Simulation summary

We ran DFT-r2SCAN on GaN (000-1) with a PdCoO2 overlayer and found that its interfacial energy is -1.65 J/m2.
When Si (100) with a GdSi2 overlayer, with Zn segregation is calculated with DFT-r2SCAN, the interfacial energy is 0.70 J/m2.
When 4H-SiC (000-1) with a VPt2 overlayer is calculated with DFT-r2SCAN, the interfacial energy is 1.04 J/m2.
We ran DFT-r2SCAN on Si (100) with a NiSi overlayer, with Cl segregation and found that its interfacial energy is 1.29 J/m2.
We ran DFT-r2SCAN on α-Ga2O3 (0001) with a RuAl overlayer and found that its interfacial energy is 0.25 J/m2.
When Ge (110) with a WSi2 overlayer is calculated with DFT-r2SCAN, the interfacial energy is 1.81 J/m2.
When AlGaAs2 (001) with an Au3In overlayer is calculated with DFT-r2SCAN, the interfacial energy is 0.54 J/m2.
When In2AsP (001) with an Ir overlayer is calculated with DFT-r2SCAN, the interfacial energy is 0.62 J/m2.
When Si (100) with an Y3Si5 overlayer, with Ir segregation is calculated with DFT-r2SCAN, the interfacial energy is 0.50 J/m2.
We ran DFT-r2SCAN on GaN (10-10) with a Ni5Ga3 overlayer and found that its interfacial energy is 1.46 J/m2.
When Ge (100) with a MoRh3 overlayer is calculated with DFT-r2SCAN, the interfacial energy is 0.00 J/m2.
We ran DFT-r2SCAN on α-Ga2O3 (11-20) with a Ca2In overlayer and found that its interfacial energy is -4.48 J/m2.
We ran DFT-r2SCAN on 6H-SiC (000-1) with a CuAl2 overlayer and found that its interfacial energy is 1.46 J/m2.
We ran DFT-r2SCAN on MgIr2 on β-Ga2O3(-201) and found that its interfacial energy is 0.22 J/m2.
We ran DFT-r2SCAN on diamond (111) with a ZrCu5 overlayer and found that its interfacial energy is 2.93 J/m2.
When Gd on GaAs(110) is calculated with DFT-r2SCAN, the interfacial energy is -3.02 J/m2.